Simulation summary

nickel scandium iodide NiSc7I12 (space group R-3) | r2SCAN+rVV10 shifted to the HSE06 gap | computed absorption edge offset above Eg 0.04 eV | energy at which direct absorption first reaches 10 per micrometre 1.36 eV | α_dir(589 nm) 23 per μm | limiting efficiency of a 0.5-micrometre-thick solar cell based on the direct absorption spectrum 29.6 %
barium aluminum titanium oxide BaAl2TiO6 (space group C2/c) | r2SCAN meta-GGA | modulus of rigidity 24.9 GPa | tensile modulus 69.7 GPa | Poisson coefficient 0.40 | volumetric mass density 3.97 g cm⁻³ | bulk modulus (K) 114 GPa | elastic anisotropy index Aᵁ 27
Y2PtB10 (space group Pbam) | r2SCAN meta-GGA | worst-axis ρ0λ 38.0 ×10⁻¹⁶ Ω m²
hafnium vanadium sulfide HfV4S8 (space group P6_3/mmc) | r2SCAN meta-GGA | first-order pressure coefficient of the electronic gap -11.6 meV/GPa | computed band gap volume deformation potential 0.79 eV | computed derivative of the smallest direct gap with respect to ln V 1.33 eV | relative change in magnetic moment per unit volumetric strain, (dM/M)/(dV/V) 5.56 | bulk modulus (K) 67.8 GPa
intermetallic BaCaSn (space group P-62m) | r2SCAN meta-GGA | N(EF) with SOC 0.014 per eV per atom
barium silver antimonide BaAgSb (space group P6_3/mmc) | GW (G0W0@HSE06) | QP weight at the VBM 0.78 | quasiparticle weight at the conduction band minimum 0.78
intermetallic SmCr4Al8 (space group I4/mmm) | r2SCAN meta-GGA | incompressibility 97 GPa
intermetallic ZrIrIn (space group Pnma) | r2SCAN meta-GGA | real part of the dielectric function at 633 nm 2.1 | imaginary part of the relative permittivity at 633 nm 20